DFT results

- α-beryllium oxide, -1.5% biaxial strain in the (0001) plane, other dimensions held: GW (G0W0@PBEsol) calculated smallest direct gap 10.74 eV [measured: unstrained BeO (P63mc): band gap = 10.4 eV]